First-principles data

DFT (LDA) run on caesium peroxide [Immm, No. 71], 2 GPa finished: lowest zone-center optical phonon frequency (negative if imaginary) = 84.34 cm^-1
MACE-MPA-0 (machine-learned potential) run on Pb2GeSiO8 [Pm] finished: lowest zone-center optical phonon frequency (negative if imaginary) = 75.69 cm^-1
DFT-PBEsol run on zinc-blende gallium(III) nitride, +3% (001) biaxial strain finished: lowest zone-center optical phonon frequency (negative if imaginary) = 503.5 cm^-1, relative permittivity ε_r (electronic contribution, averaged over directions) = 6.224 [experiment: unstrained GaN (zinc blende, F-43m): electronic permittivity 5.35 (single crystal, 300 K)]
r2SCAN+D4 run on Br4InNa [P3m1, No. 156], uniaxial strain ∥ [11-20]: -1.5% finished: lowest zone-center optical phonon frequency (negative if imaginary) = 35.57 cm^-1